DFT results

Task: estimate the AM05 result for BAlIn2N3P (Amm2) (remark: doubtful: the gap is so narrow that the bands may be inverted).
Answer: me* 0.12 m_e

Q: What does r²SCAN+rVV10 give for Pb7S2Se3Te2 (R3m)?
A: The me* is 0.44 m_e.

Q: What does r²SCAN-L give for monoclinic CdAl2Te2Se2 (C2, #5)?
A: The me* is 0.22 m_e.

Q: What does r²SCAN give for Ag2LiRhH6 (P-3m1)?
A: The me* is 0.48 m_e.